According to r2SCAN meta-GGA, PrBi₂O₄I [P4/mmm] (at 600 K) has a median vg (heat carriers, highest-κ direction) of 1.6 km/s and a τ_median of heat carriers along the axis of largest κ of 3.7 ps. According to r2SCAN+rVV10, RbCdBr3 [Pnma] (at 300 K) has a median vg (heat carriers, highest-κ direction) of 1.1 km/s and a τ_median of heat carriers along the axis of largest κ of 4.2 ps. According to r2SCAN+rVV10, KPaAs₂ [R3̄m] (at 600 K) has a median vg (heat carriers, highest-κ direction) of 1.5 km/s and a τ_median of heat carriers along the axis of largest κ of 9.7 ps. At the r2SCAN meta-GGA level, YAcO₂Se [P4mm] (at 600 K) shows a median vg (heat carriers, highest-κ direction) of 2.1 km/s and a τ_median of heat carriers along the axis of largest κ of 15 ps. According to r2SCAN meta-GGA, CaBi₂O₄ [C2/m] (at 300 K) has a median vg (heat carriers, highest-κ direction) of 2.0 km/s and a τ_median of heat carriers along the axis of largest κ of 5.1 ps. According to r2SCAN meta-GGA, forsterite (Mg2SiO4) [Pnma] (at 300 K) has a median heat-carrier speed in the least thermally conductive direction of 3.6 km/s and a median phonon lifetime (heat-carrying modes, minimum-κ direction) of 7.7 ps. According to r2SCAN meta-GGA, YIn₃S₆ [P2₁/m] (at 300 K) has a median heat-carrier speed in the least thermally conductive direction of 1.5 km/s and a median phonon lifetime (heat-carrying modes, minimum-κ direction) of 13 ps. At the r2SCAN+rVV10 level, HgCdTe₂ [Pnma] (at 300 K) shows a median heat-carrier speed in the least thermally conductive direction of 0.61 km/s and a median phonon lifetime (heat-carrying modes, minimum-κ direction) of 5.5 ps. At the r2SCAN meta-GGA level, RbPd₂O₃ [R3̄m] (at 300 K) shows a median vg (heat carriers, highest-κ direction) of 1.9 km/s and a τ_median of heat carriers along the axis of largest κ of 7.7 ps. According to r2SCAN meta-GGA, HoPS [Pnma] (at 300 K) has a median heat-carrier speed in the least thermally conductive direction of 1.9 km/s and a median phonon lifetime (heat-carrying modes, minimum-κ direction) of 21 ps. At the r2SCAN+rVV10 level, SnSeS [P63mc] (at 300 K) shows a median heat-carrier speed in the least thermally conductive direction of 1.4 km/s and a median phonon lifetime (heat-carrying modes, minimum-κ direction) of 51 ps. According to r2SCAN meta-GGA, Cu₃V₂O₈ [P2₁/c] (at 300 K) has a median vg (heat carriers, highest-κ direction) of 2.8 km/s and a τ_median of heat carriers along the axis of largest κ of 16 ps.